Simulation summary

We ran r2SCAN meta-GGA on the Y/Cd2SeTe(110) interface and found that its interfacial energy γ is -2.26 J/m2.